Calculated properties

isolated slab of 8 cation layers cleaved from bulk rutile TiO2 (P42/mnm) along the (110) plane, no adsorbates
functional: r2SCAN+rVV10
remark: the same calculation in HSE06 missed its lab check; the k-mesh can miss a band edge
E_vac − E_VBM(bulk) averaged over both surfaces: 7.48 eV

a free-standing (01-12) film of 8 cation layers cut from α (corundum, R-3c) Al2O3, indexed on a 4.8 × 4.8 × 13.0 Å cell, with 1 × (O replaced by NH) on each face per 24 Å² cell
functional: one-shot HSE06 on r2SCAN+rVV10 orbitals and geometries
remark: not checked against measurements; sensitive to the arrangement of H; the k-mesh can miss a band edge
two-surface average ionization energy (IE): 6.53 eV
electron affinity referenced to the mean vacuum level of the two surfaces: 1.44 eV
calculated VBM–CBM gap (counting any surface states): 5.09 eV

free-standing (112) slab of tetragonal (P42/nmc) ZrO2 with 8 cation layers, indexed in a 3.6 × 3.6 × 5.2 Å basis, double-sided HCl adsorption, 1 per side per 37 Å² cell
functional: one-shot HSE06 on r2SCAN+rVV10 orbitals and geometries
remark: this method missed its lab check; it may have no barrier to the lower form; sensitive to the arrangement of H; only metastable; the k-mesh can miss a band edge
bulk-referenced ionization potential on the side with the higher vacuum level: 9.59 eV
ionisation energy from the bulk band edge (face with the lower vacuum level): 9.34 eV

isolated slab with 6 metal-atom layers built from bulk antipolar Pbca HfO2 in the (100) orientation, hkl for a 10.0 × 5.2 × 5.0 Å cell, 2 O_ads (peroxo) per 26 Å² cell per side
functional: r2SCAN+rVV10
remark: not checked against measurements; the k-mesh can miss a band edge
ionisation energy on the higher-vacuum-level side: 8.04 eV
ionisation potential referenced to the lower of the two faces' vacuum levels: 6.72 eV
electron affinity (EA) at the higher-vacuum-level face: 5.04 eV
χ (surface with lower E_vac): 3.72 eV
calculated VBM–CBM gap (counting any surface states): 3.00 eV

vacuum-separated Hf0.5Zr0.5O2 (101) slab containing 6 cation planes and constructed from the non-centrosymmetric orthorhombic structure (space group Pca2_1), P along c, Hf and Zr ordered on alternate planes, 1×2 in-plane supercell, transfer of 1 O²⁻ per 74 Å² from the negative side to the positive side
functional: one-shot HSE06 on r2SCAN+rVV10 orbitals and geometries
remark: not checked against measurements; the k-mesh can miss a band edge
ionization energy I at the face with positive polarization charge: 7.50 eV
ionisation energy at the polarisation's negative face: 6.91 eV
χ (P⁺ surface): 2.40 eV
EA (negative polar face): 1.81 eV
calculated VBM–CBM gap (counting any surface states): 5.10 eV